Simulation summary

Crystal	Space group	System	Method	Volume per atom [Å³ per atom]
Au5Cu3Sn8	#10	+2% uniaxial strain along [001]	DFT (PBEsol)	21
TiMoS4	#10	-	DFT-LDA	17
ScYGa2O6	R32	at 4.5 GPa	DFT (PBEsol)	10
Hg5S2Se2Te	#44	-	PET-OMat-S (machine-learned potential)	30
ordered Mg0.25Zn0.75O	#9	-1% biaxial strain in the (001) plane	r2SCAN meta-GGA	12
Sn2Si3C2Ge3	#160	-1.2% biaxial strain in the (0001) plane	DFT (PBEsol)	19
VFeN2	P-4m2	-2% uniaxial strain along [100]	MACE-MPA-0 (machine-learned potential)	10
HfZrCN	#156	+1.2% uniaxial strain along [1-100]	DFT (PBEsol)	12